Simulation summary

Calculations on a surface Ru atom (bonded to 2 H and 9 Ru; level with the adsorbate-free surface's top heavy atom; one of 3 alike) beside reacted SiMe2(NMe2)2 (turned into C6H19N2Si (with H from the slab, with no bond to the surface)) on H_fcc/Ru(0001) at θ_H = 1 (areal coverage of 0.99 per square nanometer) with PBEsol ΔSCF on r2SCAN+rVV10 geometries (remark: its lab check passed, but had no case like this; other products may be lower) yield a binding energy of the Ru 3d5/2 photoemission line (zero at the Fermi level, calibrated using one measured line) of 279.72 eV and a Ru 3d5/2 core-level shift with respect to the substrate line of -0.27 eV.